Simulation summary

crystal & symmetry & theory & bulk modulus B$_0$ [GPa] \\
\hline
Ti2NiPt & P4mm & GGA-PBEsol & 163 \\
BaPbTi$_2$O$_6$ & Pmm2, no. 25 & GGA-PBEsol & 107 \\
Be3Zn3SeTe5 & P3m1 & PET-MAD-S 1.6 (machine-learned potential) & 52 \\
HfPdCuSi2 & I-4m2 & vdW-DF-cx & 169 \\
Ta$_7$Ir & Pm-3, no. 200 & GGA-PBEsol & 233 \\
SrZrP$_2$O$_8$ & C2/m, no. 12 & MACE-MPA-0 (machine-learned potential) & 60 \\
HfNb$_3$O$_6$ & R-3, no. 148 & GGA-PBEsol & 147 \\
ZrTi$_2$Te$_6$ & P-31m, no. 162 & rVV10 & 33 \\